Computed values

Task: estimate the PBEsol+U result for Sr2Ir3Rh (space group R-3m).
Answer: near-Fermi-level density of states (DOS, window half-width ≈ 0.4 eV) 1.032 states/eV per atom

Q: What does HSEsol give for an Ir substitutional on Rh in Nb6MnRh (space group Pm-3) (1 in 4)?
A: The near-Fermi-level density of states (DOS, window half-width ≈ 0.4 eV) is 0.566 states/eV per atom.

Q: What does r2SCAN+SOC give for Ba2CaAu (space group P4/mmm)?
A: The near-Fermi-level density of states (DOS, window half-width ≈ 0.4 eV) is 0.972 states/eV per atom.

Q: What does r²SCAN give for a Cd substitutional on Tl in Li3Tl (space group Fm-3m) (1 in 8)?
A: The near-Fermi-level density of states (DOS, window half-width ≈ 0.4 eV) is 0.360 states/eV per atom.